{"compound": "gas-phase reaction Zr(NMe2)3(OPh) → Zr(NMe2)3 + OPh", "method": "ωB97M-V//PBE0-D3(BJ)", "remark": "not checked against measurements", "ΔH_diss(298 K) of the bond [kJ/mol]": 427.5, "ΔG (298 K, 1 bar) [kJ/mol]": 378, "ΔG (500 K, 1 bar) [kJ/mol]": 341, "ΔG (700 K, 1 bar) [kJ/mol]": 304}
{"compound": "melt-quenched amorphous InGaZnO₄ (quench rate 3 K/ps)", "system": "Ga atom (bonded to 5 O; 3.98 Å from the defect) at interstitial H (charge -1; as H on metal; nearest metals In at 1.8 Å, Ga at 1.9 Å, Ga at 2.5 Å, Ga at 2.8 Å and In at 3.8 Å)", "method": "LAK on r2SCAN geometries", "remark": "such values missed their lab check; a learned potential made the glass; usually not the lowest form at this charge; includes a lasting rearrangement of the glass", "⁷¹Ga quadrupolar coupling constant C_Q [MHz]": -21.2}